According to HSE06, tetragonal Sr2Ir2InSi (No. 99) has a softest optical mode frequency at q = 0 (negative if unstable) of 92.00 1/cm.

At the PBEsol level, cubic RbSrMgIn (No. 216) shows a C44 of 16.56 GPa, a Drude plasma energy ħω_p averaged over directions of 3.365 eV, a direction-averaged ρλ of 19.59 10⁻¹⁶ Ω m² and a Voigt-Reuss-Hill Poisson ratio ν_VRH of 0.320.